First-principles data

Task: estimate the rev-vdW-DF2 result for Mo substituting for one Rh atom at a depth of 4.3 Å in Al/Rh-terminated RhAl(110).
Answer: h_Mo above the clean-surface top atomic plane -4.30 Å, Mo offset from the lattice site 0.04 Å, nearest-neighbor Mo–Al distance 2.59 Å, nearest-neighbor Mo–Rh distance 3.01 Å, q_Bader(Mo) -1.55 e and max. host atom displacement 0.08 Å